Calculated properties

1. monoclinic V6C5 (C2/m): PET-MAD-S 1.6 (machine-learned potential) (remark: without LO-TO splitting) ω_max(Γ) 766 cm-1
2. famatinite-type Cu3AsSe4, substitutional antimony on the copper site (Sb(Cu)) (site 2 of 2), 1 in every 12 substituted: optPBE-vdW average DOS within approximately ±0.4 eV of the Fermi level 0.527 states/eV per atom
3. Ni3Fe2Mn(1 1 0) surface (Amm2), 6.1 Å thick: PBEsol surface energy 2.7 J/m^2
4. LaMnSbO6 (P312), (11-20) surface, 5.1 Å film: PBEsol total magnetic moment per atom 0.3 μB/atom
5. Fe3N2 (Pnma), (001) surface, 16.5 Å film: r²SCAN total magnetic moment per atom 1.7 μB/atom
6. Cr2SbTe6 (P-31m): PBEsol (remark: not the ground state) speed of sound (shear waves, polycrystal) 1.537 km/s, θ_D from the mean sound velocity 172.0 K
7. NbTa2N3 (P-6), substitutional hafnium on the tantalum site (Hf(Ta)) (3-fold site), 1 in every 12 substituted: PBEsol average DOS within approximately ±0.4 eV of the Fermi level 0.097 states/eV per atom
8. TaLiO3 (P-1): HSE06 unit-cell edge length a 5.091 angstrom, cell parameter along the b axis 5.202 angstrom, unit-cell edge length c 5.308 angstrom
9. ScAlO3 perovskite (Pnma), (100) surface, 7.8 Å film: PBEsol surface energy 1.8 J/m^2
10. W2IrRh3Al2 (I4mm): r²SCAN bulk modulus B_0 272 GPa
11. MnTe2 (Cmcm): LDA average DOS within approximately ±0.4 eV of the Fermi level 0.373 states/eV per atom, highest spin moment of any atom 3.056 μ_B; vs observed: MnTe2 (cubic, Pa-3): ordered moment 5 μB (for Mn, 4.2 K)
12. Sn2TiO6 (P42/mnm), substitutional fluorine on the oxygen site (F(O)) (site 2 of 2), 1 in every 24 substituted: HSE06 calculated width of the largest electronic gap close to E_F 2.612 eV, calculated energy of the lowest unoccupied state relative to the highest occupied state 0.977 eV, total spin moment per cell 1 μ_B, highest spin moment of any atom 0.738 μ_B